Q: What does DFT-LDA give for Sr2PbS4 (strontium lead sulfide) (space group No. 11)?
A: The cell volume per atom is 25.8 A^3/atom.

Q: What does r2SCAN meta-GGA give for intermetallic Ti2TaW5 (space group No. 12)?
A: The N(E) within ~0.2 eV of E_F is 0.934 states/eV per atom.

Q: What does r2SCAN meta-GGA give for Cd4TeO3 (space group No. 215)?
A: The cell volume per atom is 19.8 A^3/atom.

Q: What does r2SCAN meta-GGA give for In2SbTe (space group No. 123) (remark: without LO-TO splitting)?
A: The highest Γ-point phonon frequency is 138 1/cm.